Simulation summary

| Compound | System | Method | Remark | Result |
|---|---|---|---|---|
| vacancy-compensated Sc-doped Pca2₁ Hf$_{0.5}$Zr$_{0.5}$O$_{2}$, Sc on 6.25% of cation sites and vacancies on 1.56% of O sites | coherently strained (001) film, -3% biaxial, disorder represented by one Hf$_{15}$Zr$_{15}$Sc$_{2}$O$_{63}$ quasirandom cell, single ferroelectric domain, 1-axis long, 3-axis parallel to the fluorite-referenced polarization | r2SCAN | not checked against measurements; functionals disagree widely | piezoelectric coefficient e$_{33}$ -0.15 C/m² |
| wurtzite Al0.75Sc0.25N with Mg on 6.25% of the cation sites and compensating vacancies on 2.08% of the N sites | stress-free, one quasi-random Al33Sc12Mg3N47 cell, single domain | r2SCAN+rVV10 | not checked against measurements | piezoelectric coefficient e$_{33}$ 2.42 C/m²; piezoelectric coefficient e$_{31}$ -0.70 C/m²; piezoelectric coefficient e$_{15}$ -0.26 C/m²; e31,f piezoelectric coefficient of a substrate-clamped film -2.04 C/m² |
| Zn-Ti co-doped wurtzite AlN with 8.33% Zn and 8.33% Ti on the cation sites | film orientation (0001), -2% biaxial strain, single quasi-random Al$_{40}$Zn$_{4}$Ti$_{4}$N$_{48}$ supercell, mono-domain | LDA | not checked against measurements | piezoelectric coefficient e$_{33}$ 1.43 C/m²; piezoelectric coefficient e$_{31}$ -0.77 C/m²; piezoelectric coefficient e$_{15}$ -0.45 C/m²; e31,f piezoelectric coefficient of a substrate-clamped film -1.25 C/m² |
| vacancy-compensated La-doped Pca2₁ Hf$_{0.5}$Zr$_{0.5}$O$_{2}$, La on 6.25% of cation sites and vacancies on 1.56% of O sites | coherently strained (111) film, -2% biaxial, disorder represented by one Hf$_{15}$Zr$_{15}$La$_{2}$O$_{63}$ quasirandom cell, single ferroelectric domain, 1-axis long, 3-axis parallel to the fluorite-referenced polarization | r2SCAN+rVV10 | not checked against measurements | piezoelectric coefficient e$_{33}$ -2.24 C/m²; piezoelectric coefficient e$_{31}$ -1.25 C/m²; piezoelectric coefficient e$_{32}$ -2.27 C/m²; piezoelectric coefficient e$_{15}$ -0.85 C/m²; piezoelectric coefficient e$_{24}$ 0.64 C/m² |
| wurtzite GaN with Zr on 18.8% of the cation sites and compensating vacancies on 6.25% of the cation sites | stress-free, one quasi-random Ga36Zr9N48 cell, single domain | LDA | not checked against measurements | piezoelectric coefficient e$_{33}$ 0.83 C/m²; piezoelectric coefficient e$_{31}$ -0.25 C/m²; piezoelectric coefficient e$_{15}$ -0.40 C/m²; e31,f piezoelectric coefficient of a substrate-clamped film -0.54 C/m² |
| antimony-doped wurtzite GaN (25% of cation sites) | zero stress, single Ga$_{36}$Sb$_{12}$N$_{48}$ SQS, monodomain state | PBEsol | not checked against measurements; the gap is narrow, which makes responses unsure; functionals disagree widely | piezoelectric coefficient e$_{33}$ -0.45 C/m² |
| polar orthorhombic (Pca21) HfO2 with Mg on 3.12% of the cation sites and compensating vacancies on 1.56% of the O sites | (111) film at -3% biaxial strain, one quasi-random Hf31MgO63 cell, single domain, axis 1 the long one and 3 along the polarization as counted from fluorite | r2SCAN | not checked against measurements | piezoelectric coefficient e$_{33}$ -1.69 C/m²; piezoelectric coefficient e$_{31}$ -1.14 C/m²; piezoelectric coefficient e$_{32}$ -1.54 C/m²; piezoelectric coefficient e$_{15}$ -0.16 C/m²; piezoelectric coefficient e$_{24}$ 0.71 C/m² |
| polar o-phase (Pca21) ZrO$_{2}$ containing uncompensated O vacancies at a site concentration of 1.56% | single-domain (001)-oriented film, -2% biaxial strain, Zr$_{32}$O$_{63}$ supercell, axis 1 along the long axis, axis 3 along the polarization referenced to fluorite | r2SCAN | not checked against measurements | piezoelectric coefficient e$_{33}$ -0.98 C/m²; piezoelectric coefficient e$_{31}$ -0.98 C/m²; piezoelectric coefficient e$_{32}$ -1.91 C/m²; piezoelectric coefficient e$_{15}$ -0.08 C/m²; piezoelectric coefficient e$_{24}$ 0.85 C/m² |
| Ca-Ta co-doped wurtzite GaN with 8.33% Ca and 4.17% Ta on the cation sites | zero stress, single Ga$_{42}$Ca$_{4}$Ta$_{2}$N$_{48}$ SQS, monodomain state | HSE06 | not checked against measurements | piezoelectric coefficient e$_{33}$ 0.96 C/m²; piezoelectric coefficient e$_{31}$ -0.40 C/m²; piezoelectric coefficient e$_{15}$ -0.28 C/m²; e31,f piezoelectric coefficient of a substrate-clamped film -0.73 C/m² |
| wurtzite Al$_{0.67}$Sc$_{0.33}$N doped with Mg on 12.5% of cation sites and charge-compensated by vacancies on 4.17% of the N sites | zero stress, single Al$_{26}$Sc$_{16}$Mg$_{6}$N$_{46}$ SQS, monodomain state | r2SCAN | not checked against measurements | piezoelectric coefficient e$_{33}$ 2.69 C/m²; piezoelectric coefficient e$_{31}$ -0.61 C/m²; piezoelectric coefficient e$_{15}$ -0.23 C/m²; e31,f piezoelectric coefficient of a substrate-clamped film -2.57 C/m² |
| wurtzite AlN with Zn on 12.5% of the cation sites and Hf on 12.5% of the cation sites | stress-free, one quasi-random Al36Zn6Hf6N48 cell, single domain | PBEsol | not checked against measurements | piezoelectric coefficient e$_{33}$ 2.31 C/m²; piezoelectric coefficient e$_{31}$ -0.78 C/m²; piezoelectric coefficient e$_{15}$ -0.30 C/m²; e31,f piezoelectric coefficient of a substrate-clamped film -1.90 C/m² |
| vacancy-compensated Mg-doped Pca2₁ ZrO$_{2}$, Mg on 6.25% of cation sites and vacancies on 3.12% of O sites | coherently strained (111) film, 0% biaxial, disorder represented by one Zr$_{30}$Mg$_{2}$O$_{62}$ quasirandom cell, single ferroelectric domain, 1-axis long, 3-axis parallel to the fluorite-referenced polarization | PBEsol | not checked against measurements | piezoelectric coefficient e$_{33}$ -0.68 C/m²; piezoelectric coefficient e$_{31}$ 0.23 C/m²; piezoelectric coefficient e$_{32}$ -1.38 C/m²; piezoelectric coefficient e$_{15}$ 0.06 C/m²; piezoelectric coefficient e$_{24}$ 0.93 C/m² |
| vacancy-compensated Sr-doped Pca2₁ HfO$_{2}$, Sr on 3.12% of cation sites and vacancies on 1.56% of O sites | coherently strained (111) film, 0% biaxial, disorder represented by one Hf$_{31}$SrO$_{63}$ quasirandom cell, single ferroelectric domain, 1-axis long, 3-axis parallel to the fluorite-referenced polarization | r2SCAN | not checked against measurements | piezoelectric coefficient e$_{33}$ -1.27 C/m²; piezoelectric coefficient e$_{31}$ -1.73 C/m²; piezoelectric coefficient e$_{32}$ -1.54 C/m²; piezoelectric coefficient e$_{15}$ -0.30 C/m²; piezoelectric coefficient e$_{24}$ 0.54 C/m² |
| wurtzite GaN with La on 33.3% of the cation sites | stress-free, one quasi-random Ga32La16N48 cell, single domain | PBEsol | not checked against measurements | piezoelectric coefficient e$_{33}$ 1.14 C/m²; piezoelectric coefficient e$_{31}$ -1.12 C/m²; piezoelectric coefficient e$_{15}$ -0.76 C/m²; e31,f piezoelectric coefficient of a substrate-clamped film -1.69 C/m² |
| Sr-Zr co-doped wurtzite AlN with 8.33% Sr and 8.33% Zr on the cation sites | zero stress, single Al$_{40}$Sr$_{4}$Zr$_{4}$N$_{48}$ SQS, monodomain state | LDA | not checked against measurements | piezoelectric coefficient e$_{33}$ 1.67 C/m²; piezoelectric coefficient e$_{31}$ -0.65 C/m²; piezoelectric coefficient e$_{15}$ -0.44 C/m²; e31,f piezoelectric coefficient of a substrate-clamped film -1.34 C/m² |
| ZrO$_{2}$:(Sr,Ta) in the polar Pca2₁ phase, on 3.12% and 6.25% of cation sites respectively | fully relaxed, one Zr$_{29}$Ta$_{2}$SrO$_{64}$ special quasirandom structure (SQS), single-domain, x_1 along the long axis and x_3 along P, with P referenced to fluorite | r2SCAN+rVV10 | not checked against measurements | piezoelectric coefficient e$_{33}$ -1.67 C/m²; piezoelectric coefficient e$_{31}$ -1.83 C/m²; piezoelectric coefficient e$_{32}$ -1.87 C/m²; piezoelectric coefficient e$_{15}$ -0.24 C/m²; piezoelectric coefficient e$_{24}$ 0.78 C/m² |